optB86b-vdW run on cubic perovskite thallium manganese chloride finished: spin moment at the Mn site = 4.21 μB; vs expt.: TlMnCl3 (phase not stated): ordered moment 4.7 μB (for Mn, 4.2 K, neutron diffraction)
r²SCAN0 run on pyrite-type nickel disulfide [#205] finished: ΔHf = -0.80 eV atom⁻¹; vs expt.: formation enthalpy -133.89 kJ/mol (298 K)